{"compound": "monoclinic MgAl₂SiP₄", "space_group": "No. 8", "method": "DFT-r2SCAN", "density [g cm⁻³]": 2.31, "cohesive energy (E_coh) [eV atom⁻¹]": 4.02}
{"compound": "tetragonal CdGa₂SnP₄", "space_group": "No. 111", "method": "DFT-r2SCAN", "density [g cm⁻³]": 4.52, "ΔE vs. competing phases [meV per atom]": 43, "cohesive energy (E_coh) [eV atom⁻¹]": 3.25}